ωB97M-V//r2SCAN+rVV10 run on fluorinated monoclinic ZrO2(-111) surface at a F coverage of 18.0 nm⁻², reaction Zr* + CH3CN(g) → Zr(CH3CN)* at a top Zr atom (originally bonded to 6 F; already out on the surface, 6.4 Å from its lattice site), with surface reconstruction, 1.33 nm² surface cell (remark: not checked against measurements; includes a rearrangement of the surface; the surface has many rebuilt forms, and lower ones may exist; the surface is metastable, as it has a lower form) finished: reaction energy ΔE for taking up the ligand = -1.54 eV
DFT (r2SCAN) run on interstitial Ti near the interface of SiO2 on Si(001) (model 2), 1.0 Å into the Si from interface 1, bonded to 3 O + 1 Si at charge +2, bonded to 3 O + 1 Si at charge -1 (remark: one site in one model; shallow levels aren't counted) finished: stable charge state at the Si VBM = 1 e, equilibrium charge state at EF = EC in Si = -1 e
r2SCAN+rVV10 run on Pt(001)/P4mm-BaTiO3(001)/Pt(001) junction in short circuit, 17 cation planes thick, ending in BaO, fcc Pt strained to fit the film, abrupt single-domain model, with La in place of all the outermost cations at its top interface, polarized away from the top interface, reached by spontaneous reversal from the opposite polarity, planes counted from the interface that the polarization points away from (remark: not checked against measurements) finished: average cation charge from Bader analysis in cation layer 1 = 2.06 e, average cation charge from Bader analysis in cation layer 2 = 2.29 e, average cation charge from Bader analysis in cation layer 3 = 1.56 e, average cation charge from Bader analysis in cation layer 4 = 2.29 e, average cation charge from Bader analysis in cation layer 5 = 1.56 e, average cation charge from Bader analysis in cation layer 6 = 2.28 e
PBEsol on r2SCAN geometries run on ditungsten carbide (P-31m, No. 162), vacancy-mediated iron diffusion, substitutional on the W site, paired with V_W (remark: the same calculation in r2SCAN missed its lab check) finished: Ea for diffusion at constant cv = 2.49 eV
harmonic transition-state theory on RPBE//rev-vdW-DF2 run on N loss from adsorbed MoN(PF3)3 to give Mo(PF3)3* and N* on β-Mo2N(001) with Mo/N termination finished: lg(k_rev/s⁻¹) at 300 °C, site-normalised, unit coverages = 7.2
RPBE-D3//r2SCAN+rVV10 run on GaMe3 adsorbed on α-quartz SiO2(0001) with 9.7 F per nm², adsorbed as the whole molecule, 0.70 per square nanometre (remark: not checked against measurements) finished: adsorption energy (negative if bound) = -0.26 eV
DFT (r2SCAN) run on a-Y2O3/a-SiO2 interface with a nearby oxygen vacancy, at a depth of 5.6 Å in amorphous SiO2 from interface 1, 2-fold coordinated by Si (remark: one site in one model; shallow levels aren't counted; includes a wider rearrangement of the stack) finished: equilibrium charge state for EF = E_VBM of a-Y2O3 = 2 e, stable charge state with the Fermi level at the conduction band minimum of a-Y2O3 = 0.00 e
LC-ωPBE-D3(BJ)/SMD//B3LYP-D4 run on the aqueous cleavage of the Al-N bond of Al(NH2)2(NH3)-NHAl(NH2)2(NH3) (a cluster model of AlN) by HCl, 3 further explicit waters, etchant at 1 mol/L, its parts already together, direct path with no adduct (remark: this method missed its lab check; the change with temperature is unreliable; the metal has fewer neighbors than in many solids, so may react far more easily than its film; the metal may hold too few waters; ωB97M-V's barriers on metals are below measured ones; forms with a further bridge, which can be much lower, were left out) finished: per-bond log10 TST rate (rate in s⁻¹) for 1 M preassociated etchant at T = 80 °C = -2.7
rev-vdW-DF2 run on Si on Se's site in free-standing monolayer 1T-ZrSe2 (remark: depends on the cell's size; a carrier spreads over the cell; a lower bound, as the guest's own compounds aren't counted; not checked against measurements) finished: neutral-state formation energy, Zr-rich, relative to Si in the cubic diamond structure (Fd-3m) = 1.61 eV, neutral-state formation energy, Se-rich, relative to Si in the cubic diamond structure (Fd-3m) = 3.56 eV
r2SCAN on HSE06 geometries run on monoclinic gallium oxide, lithium–beryllium complex (Li_Ga–Be_Ga), charge -2, spin 1/2, on the Ga site with 4 O at a mean 1.84 Å and the Ga site with 6 O at a mean 2.00 Å, about C1 symmetry, nucleus: O with 1 Be at 1.69 Å, 1 Ga at 1.88 Å and 1 Li at 2.26 Å, with the most spin (remark: in a test radical the isotropic part was over 25% off the all-electron value) finished: isotropic ¹⁷O HFCC = -102 MHz, electron–nuclear dipolar coupling constant T for ¹⁷O (A∥ = A_iso + 2T) = -122 MHz
RPBE//r2SCAN+rVV10 run on rutile SnO2 (110), bare to start, with adsorbed H at 6.2 per nm², removal of one surface atom as H2O(g), 1.29 nm² slab cell (remark: not checked against measurements; a rebuilt layer, which a real surface needn't reach; an upper bound; electrons probably enter the slab's conduction band, so it's sensitive to the cell and method; sensitive to the slab's thickness) finished: removal energy at the easiest site found, with any ligands taken from the surface = 0.53 eV
harmonic transition-state theory on r2SCAN+rVV10//rev-vdW-DF2 run on the reaction Ru(cymene)(chd)* + O* → Ru(cyclo[CH2CHCHCHCHCH])(cymene)* + OH* on Ru(10-15) precovered with 5.9 O per nm², 1.69 nm² cell, chd: 1,3-cyclohexadiene, cymene: p-cymene (remark: the same calculation in rev-vdW-DF2 missed its lab check on clean surfaces' barriers; the layer rearranges into a higher form than its reference, and a lower one may exist; an adsorbate's ring lies on the surface, and has nearly left its metal; an adsorbed state may be short-lived; it may split as it lands; the barrier may be far too high, as the path may not begin at the reactant's lowest pose; the search may have missed a lower arrangement of the layer; may be too fast, as any rise to the separated fragments isn't counted) finished: log10 of the forward rate coefficient in s⁻¹ per surface site at 200 °C, for unit coverages of the reactants = -0.7, log10 of the forward rate coefficient in s⁻¹ per surface site at 300 °C, for unit coverages of the reactants = 1.7, log10 of the forward rate coefficient in s⁻¹ per surface site at 400 °C, for unit coverages of the reactants = 3.4
r2SCAN+rVV10 run on amorphous HfO2 with 6.7 F atoms/nm², surface Hf atom (bonded to 5 O and F, and to Cl of the adsorbate; 3.4 Å below the adsorbate-free surface's top heavy atom) beside intact adsorbed ZrCl4, surface concentration Γ = 0.84 nm⁻² (remark: one small patch, and a learned potential made the glass; the surface is metastable, as it has a lower form; a bond of the surface opens) finished: shortest Hf–O bond = 1.97 Å, longest Hf-O bond distance = 2.37 Å, bonded Hf–F distance = 2.14 Å, Hf–Cl bond length to the adsorbate = 2.78 Å
DFT (PBEsol) run on clean Ir(111) surface, band of the rock of NH2 bonded to two Ir (2 modes per cell) at the reacting site after the step N2H4 → NH2* + NH2* (N2H4 dissociates at its N-N bond), 1.0 nm² per periodic cell (remark: not checked against measurements; the product may have lower forms) finished: per-cell infrared absorption intensity for light polarized normal to the surface = 0.0 km/mol
r2SCAN+rVV10 run on WF6 on mixed terminal-Cl/bridging-OH chlorinated α-Al2O3(0001) at 5.1 and 5.1 per nm² respectively, adsorbed as the whole molecule, 0.73 per square nanometre (remark: at best metastable, as a reacted form is lower in r2SCAN+rVV10) finished: E_def(surface) = 0.16 eV, E_def(adsorbate) = 0.02 eV, interaction energy of the deformed adsorbate and surface = -0.44 eV, E_ads,nl (nonlocal dispersion part of the adsorption energy) = -0.27 eV
r2SCAN+rVV10 run on carbon-doped oxide (SiCOH) with one CH3 per Si (amorphous Si22C22O33H66 model), reaction Si-CH3 + CH3OH → Si-OCH3 + CH4 of one molecule with one Si-CH3 bond, attack at the Si of one SiO3C1 unit, 1.84 Å bond picked for low saddle-point energy, leaving C attached to 3 H and 1 Si at 111°, 111° and 112° to this bond (remark: the glass is a bond-switching model) finished: computed Γ-point band gap of the cell before the molecule is introduced = 5.89 eV, computed Eg(Γ) of the cell in the reactant complex = 5.64 eV, computed Γ-point band gap of the cell at the transition state = 5.48 eV, computed cell bandgap at the Γ point after the reaction = 5.94 eV
G0W0 from r2SCAN + r2SCAN relaxation energies run on InAl3P4 (P-43m, No. 215), ruthenium interstitial (Ru_i), atomically ordered alloy (remark: a lower state may be missing; less sure for a partly filled d or f shell; the host's gap may be too narrow; not converged with the cell's size; not checked against measurements) finished: charge-state transition level (+2/+1) referenced to the VBM = 0.94 eV
ωB97X-D3(BJ) run on gas-phase ligand exchange AlH(CH3)2 + Al(N(CH3)2)3 → Al(N(CH3)2)(CH3)2 + AlH(N(CH3)2)2 finished: r(Al–H) of the reacting bond in the first reactant = 1.59 Å, MBO(Al–H) for the reacting bond in the first reactant = 0.94, Al partial charge in the first reactant (Hirshfeld scheme) = 0.55 e, bond distance d(Al–N) (reactant 2, reacting bond) = 1.78 Å, BO_Mayer(Al–N) of the reacting bond in reactant 2 = 1.11, q_Hirshfeld(Al) in reactant 2 = 0.58 e
r2SCAN+rVV10 run on nitrogen-doped polar orthorhombic Hf0.5Zr0.5O2 (space group Pca2_1), N on 3.12% of anion sites, compensating V_O on 1.56% of O sites, one Hf16Zr16O61N2 quasi-random supercell as a single-domain (111) film, equibiaxial strain of 0%, Voigt axes set with 1 on the long axis and 3 on the polarization vector counted from the fluorite structure (remark: not checked against measurements) finished: stiffness matrix element C11 = 389 GPa, stiffness matrix element C22 = 397 GPa, stiffness matrix element C33 = 400 GPa, stiffness matrix element C23 = 134 GPa, stiffness matrix element C13 = 118 GPa, stiffness matrix element C12 = 152 GPa
CCSD(T)//ωB97X-D3(BJ) run on the gas-phase dissociative electron attachment e⁻ + Ge(allyl)Me3 → GeMe3⁻ + allyl (remark: not checked against measurements) finished: thermodynamic threshold (T = 0 K) = 1.62 eV
ωB97M-V/SMD//B3LYP-D4 run on reaction of NH2OH with SiH2(OH)(GeH3) in water to give SiH2(OH)(ONH2) and GeH4, 1 mol dm⁻³ in pure water, undissociated forms, no explicit solvent (remark: checked against only a few measurements) finished: Gibbs free energy change for the reaction at 25 °C = -91.1 kJ mol⁻¹, electronic energy of reaction = -88.3 kJ mol⁻¹
r2SCAN+rVV10 run on Si0.5Ge0.5(100)-(2×1), with one F on each dimer atom, etch step (*Ge)2(*SiF)GeF + F2(g) → (*Ge)(*SiF)GeF2 + *GeF (F2 breaking the Ge-Ge back bond), 1.22 nm² cell (remark: not checked against measurements; one random arrangement of the alloy) finished: binding energy of the reactant on the surface before reaction (negative if bound) = -0.28 eV
r2SCAN+rVV10//rev-vdW-DF2 run on SiH3CH3* → SiH2CH3* + H* step on IrSi(011) with Si termination, axes b < a < c, and 5.1 F per nm² preadsorbed, slab cell with a surface area of 1.57 nm² (remark: the same calculation in rev-vdW-DF2 missed its lab check on clean surfaces' barriers; it may split as it lands) finished: intrinsic activation energy of the surface step, from the adsorbed reactant = 0.03 eV
PBEsol ΔSCF on r2SCAN+rVV10 geometries run on hydroxylated wurtzite ZnO(10-10), with 3.0 terminal OH, 3.0 bridging OH and 3.0 H2O per nm², surface O atom (bonded to 3 Zn, and to Zr of the adsorbate; 1.4 Å below the adsorbate-free surface's top heavy atom) beside the adsorbed product of the step O-H* + ZrCl4 → O-ZrCl3* + HCl, coverage 0.75 per nm² (remark: its lab check passed, but had no case like this; the product may have lower forms) finished: O 1s BE (vs. E_vac of the adsorbate-free surface, one-point calibration to experiment) = 535.32 eV, O 1s binding energy shift relative to the substrate peak = 0.28 eV
r2SCAN+rVV10//rev-vdW-DF2 run on the reaction Ru(C6H6)(chd)* → Ru(cyclo[CH2CHCHCHCHCH])(C6H6)* + H* on Al-terminated RuAl(100) precovered with 1.9 CH3CH(CH2)CH3 per nm², 1.61 nm² cell, chd: 1,3-cyclohexadiene (remark: the same calculation in rev-vdW-DF2 missed its lab check on clean surfaces' barriers; it binds differently on the clean surface) finished: transition-state energy relative to that on the clean surface, both referenced to the gas phase = -0.02 eV
LAK on r2SCAN geometries run on amorphous indium gallium oxide with an atomic In:Ga ratio of 1:5, O atom (bonded to 1 In and 2 Ga; 3.17 Å from the defect) at interstitial H (charge +1; as a hydroxyl; nearest metals Ga at 2.3 Å, Ga at 2.5 Å, In at 2.8 Å, Ga at 2.8 Å and In at 3.3 Å) (remark: such values missed their lab check; a learned potential made the glass; includes a lasting rearrangement of the glass) finished: ¹⁷O quadrupole coupling constant (C_Q) = 5.77 MHz
HSE06-D3(BJ)//r2SCAN+rVV10 run on dimerized silicon (100)-(2×1) with one Si–H bond per dimer atom, reaction Si-H* + BMe3 → Si-BMe2* + CH4 (ligand exchange on a hydrogen-ended surface), A_cell = 1.18 nm² (remark: its k-points omit Γ, so the gap may be too wide) finished: computed electronic gap of the thin slab model with its surface states prior to the reaction step = 2.12 eV, slab HOMO energy vs. vacuum before reaction = -5.50 eV, position of the initial slab's lowest empty electronic state relative to E_vac = -3.38 eV, computed transition-state bandgap of the thin slab with surface states included = 2.12 eV, computed band gap of the thin slab after the reaction step (surface states included, any gas-phase product removed) = 2.12 eV, E_HOMO (slab, vs. vacuum, after reaction, any gas product removed) = -5.25 eV
BEEF-vdW on rev-vdW-DF2 geometries run on bare Ni(111) surface, ordered monolayer of the amine C6H7N (R-NH2 → RNH2*, R = phenyl) (remark: this kind of calculation missed its lab check) finished: surface coverage that minimizes the energy per molecule (out of 3.21, 3.85 and 4.81) = 3.21 molecules/nm²
hybrid DFT (HSE06) run on h-boron nitride, magnesium–boron complex (Mg_B–B_N), at the measured lattice, charge 0, spin 1/2, about C1 symmetry, nucleus: N with 3 B at 1.45 Å, 3.09 Å from the atom with the most spin finished: isotropic hyperfine parameter A_iso of ¹⁴N = 3.84 MHz, axial part b of the ¹⁴N hyperfine interaction (A∥ = a_iso + 2b) = 1.12 MHz, ¹⁴N nuclear quadrupole coupling constant = -0.06 MHz, ∫(ρ↑ − ρ↓) dV over the atom's Voronoi cell = 0.021 electrons, spin-up minus spin-down s occupation in the atom's PAW sphere = 0.001 electrons, p-orbital spin population in the atom's PAW sphere = 0.013 electrons
r2SCAN on r2SCAN+rVV10 geometries run on amorphous-phase Al3O3N, reaction Al-O + H2 → Al-H + H-O of one molecule with one Al-O bond, one representative bond, length 1.79 Å, reacting Al center with 2 O and 2 N neighbors, departing O with 3 Al at 119° and 139° relative to the bond (remark: barely checked against measurements; a learned potential made the glass; other bonds change too; probably about 0.2 eV too low, to judge by coupled cluster on molecules; the search is unsure in glasses with a metal; includes the molecule's move from another atom, where it may react more easily; the attacked bond doesn't fully break) finished: barrier height from the molecule's lowest-energy configuration adjacent to the bond = 1.65 eV
hybrid DFT (HSE06) run on bixbyite yttrium oxide, silicon at the yttrium position (Si_Y), charge +2, spin 1/2, on the Y site with 6 O at a mean 2.28 Å, about C1 symmetry, nucleus: Y with 6 O at 2.19 to 2.43 Å, 2.31 Å from the atom with the most spin (remark: the isotropic part lacks core polarization) finished: A_iso(⁸⁹Y) = 5.26 MHz, anisotropic ⁸⁹Y hyperfine parameter b (A∥ = a + 2b) = 0.19 MHz
PBEsol on rescaled r2SCAN geometries run on NiGa (Pm-3m, No. 221), cleavage along the (110) plane, nickel and gallium in the top layer of each fracture surface, split between planes spaced 2.03 Å apart (remark: not checked against measurements) finished: Griffith work of fracture after relaxation in a 1×1 in-plane cell (both fracture surfaces together) = 2.57 J/m2, unrelaxed cleavage energy (total for both faces) = 2.85 J/m2, ideal cleavage strength (rigid separation, estimated at the opening where the r2SCAN stress peaks) = 20.7 GPa